## Zr3As2Se2 (R-3m)
r²SCAN, from the optical spectrum results
free-carrier plasma energy: 2.85 eV

## Zr2TiO6 (Pbcn)
DFT-r2SCAN results
density ρ: 5.51 g/cm^3
formation energy ΔEcp relative to the most competing phases: 16 meV/atom

## CuAsS2 (Pnma, orthorhombic)
DFT-r2SCAN results
total magnetic moment per atom: 0.00 μ_B/atom

## PbCu2O2 (C2/c, monoclinic), temperature: 300
DFT-HSE06 results
lattice thermal conductivity (LTC) along the highest-LTC direction, HSE06-BTE, 300 K: 4.42 W/(m·K)
directionally averaged lattice thermal conductivity κL of the isotopically pure crystal at 300 K from the HSE06 phonon BTE: 3.50 W/(m·K)
HSE06-BTE ratio of four-phonon to total scattering for heat-conducting modes at T = 300 K: 13.2 %
thermal-conductivity-weighted median phonon mean free path at 300 K from HSE06 BTE calculations: 27.4 nm
aa component of the lattice thermal conductivity tensor at 300 K (phonon Boltzmann equation, DFT-HSE06): 3.05 W/(m·K)
HSE06 phonon thermal conductivity in the b direction at 300 K from Boltzmann transport theory: 3.20 W/(m·K)

## W2SiSe2S4 (P-3m1, trigonal)
optB86b-vdW results
calculated VBM–CBM gap: 0.52 eV

## Tm3O4F (R-3m), temperature: 300
DFT-r2SCAN results
κL (avg., isotopically pure, 300 K, r2SCAN-BTE): 3.29 W/(m·K)
proportion of heat-carrying phonon scattering due to four-phonon interactions in an r2SCAN BTE calculation at 300 K: 15.0 %
cutoff MFP giving half of the total lattice thermal conductivity at 300 K by the BTE with the r2SCAN meta-GGA: 7.2 nm

## (221)-oriented Na2BiSbSe4 surface (C2, monoclinic)
DFT-r2SCAN results
surface energy per unit area: 0.25 J/m²

## Mg3Zr4N7 (R3, rhombohedral)
phonons alone in r²SCAN, at 300 K results
r2SCAN electron mean free path at 300 K: 8.5 nm

## La2Cu2O5 (Pna21), temperature: 300
r²SCAN+U results
remark: without scattering by spins
lattice thermal conductivity along the most conductive direction at 300 K (BTE, r2SCAN+U): 5.98 W/(m·K)
κl,avg (300 K, isotopically pure, BTE, r²SCAN+U): 4.90 W/(m·K)
a-axis lattice thermal conductivity κ_lat at 300 K (r2SCAN+U, phonon BTE): 4.46 W/(m·K)
κ_lat,b (300 K, BTE, r²SCAN+U): 5.98 W/(m·K)
κph ∥ c (300 K, BTE, r2SCAN with Hubbard U): 4.19 W/(m·K)

## Ca5Ti4O13 (Cmc21)
DFT-r2SCAN results
remark: without LO-TO splitting
highest optical phonon frequency at Γ: 810 cm⁻¹

## LiMgAlP2 (I-4, tetragonal)
DFT-r2SCAN results
remark: without LO-TO splitting
highest optical phonon frequency at Γ: 468 cm⁻¹

## MgZnSe2 (Pmn21, orthorhombic)
DFT-HSE06 results
frequency of the highest optical mode at Γ calculated with the HSE06 hybrid functional, neglecting LO–TO splitting: 308 cm⁻¹
maximum IR mode intensity calculated with HSE06: 200 km/mol per formula unit
total IR intensity per unit volume (HSE06): 9.53 km/mol per Å³
HSE06-calculated ratio of the strongest infrared line's strength to the summed strength of all lines: 21 %
strongest IR-active phonon frequency from the HSE06 hybrid functional: 282 cm⁻¹

## (111)-oriented LiCd3 surface (Pm-3m, cubic)
DFT (LDA) results
workfunction: 4.32 eV

## PbBi (P63/mmc, hexagonal)
DFT-r2SCAN results
formation enthalpy: 0.08 eV per atom

## luberoite (Pt5Se4), (10-2) surface
DFT-r2SCAN results
surface energy per unit area: 0.66 J/m²

## Ta3Zn2Al10 (C2/m, monoclinic)
r²SCAN, from the optical spectrum results
free-carrier plasma energy: 3.01 eV

## (101)-oriented In2AsSe surface (P4/mmm, tetragonal)
DFT-r2SCAN results
surface energy per unit area: 0.39 J/m²

## ScBe2B (Cmcm, orthorhombic), spin-orbit: if heavy
anisotropic Eliashberg theory in r²SCAN results
Tc (anisotropic Eliashberg, r2SCAN, any SOC correction included): 2.4 K

## Ti2Nb2C3Cl2 (R3m, rhombohedral)
r²SCAN with the coupling to phonons results
Sommerfeld constant from r2SCAN with any spin-orbit coupling correction included: 10.03 mJ/(mol K²)

## CrAlGe (Fdd2, orthorhombic)
DFT-r2SCAN results
G-modulus: 69 GPa
Young's modulus: 162 GPa

## NaCa2Zn4N4F (P21/m, monoclinic)
DFT-r2SCAN results
total magnetic moment per atom: 0.00 μ_B/atom

## WMoS4 (Pmma, orthorhombic), temperature: 300, carriers: electrons, doping: 19
DFT-r2SCAN results
relative contribution of polar optical phonons to electron scattering in the pure crystal at 300 K: 46 %
inverse electron lifetime due to polar phonons in the impurity-free crystal at 300 K: 0.5 per ps
CBM deformation potential E_def: 2.2 eV
electronic dielectric constant supplied to AMSET: 11.2

## Rb2CuOsO6 (I4/mmm, tetragonal)
r²SCAN+U results
volume per atom: 13.9 Å³ per atom

## Zn2AuInTe4 (I-4, tetragonal)
r²SCAN+rVV10 results
total magnetic moment per atom: 0.00 μ_B/atom